First-principles data

| crystal | symmetry | case | theory | remark | result |
|---|---|---|---|---|---|
| CuCoW6 | Pm-3, #200 | - | PBEsol | doubtful: the average over energy may be far from the value at the Fermi level itself, and can even change the other way | density of states within about 0.2 eV of the Fermi level 1.068 states/eV per atom |
| Cu2Au | P-3m1, #164 | ε_[0001] = -3%, uniaxial | LDA | - | density of states within about 0.2 eV of the Fermi level 0.280 states/eV per atom; mean Fermi velocity 10.65 10⁵ m/s; uniaxial stress, positive in tension -5.999 GPa |
| WNbS2Se2 | - | freestanding sheet, biaxial strain ε_∥ = +1.5% | r2SCAN+SOC | - | density of states within about 0.2 eV of the Fermi level 0.456 states/eV per atom |
| MoCrO6 | P4/mmm, #123 | - | PBEsol | - | density of states within about 0.2 eV of the Fermi level 0.438 states/eV per atom; spin polarisation near the Fermi level -24.65 %; largest spin moment on one atom 0.156 μB |